Computed values

A surface Ga atom (bonded to 5 O, and to Cl of the adsorbate; 1.8 Å below the adsorbate-free surface's top heavy atom) beside intact adsorbed MoO2Cl2 on amorphous InGaZnO4 with 6.9 OH groups/nm² (surface concentration Γ = 0.86 nm⁻²) was studied in PBEsol ΔSCF on r2SCAN+rVV10 geometries (remark: its lab check passed, but had no case like this; one small patch, and a learned potential made the glass; the surface is metastable, as it has a lower form; partly dissociated, with a bond stretched by over 18%; its calibration, in a metal, may not carry over; at best metastable, as a reacted form is lower; a bond of the surface opens), where its Ga 2p3/2 XPS binding energy referred to the vacuum level of the surface before adsorption and calibrated to a single measured peak equals 1122.19 eV.